Computed values

Within DFT (r2SCAN), In impurity at the fcc-Cu Σ13(510)[001] STGB (one solute atom per 0.98 nm²) (remark: not checked against measurements) is found to have a free-surface segregation energy from a substitutional site in bulk Cu (negative if bound) (solute left where the cleavage finds it) of -1.24 eV.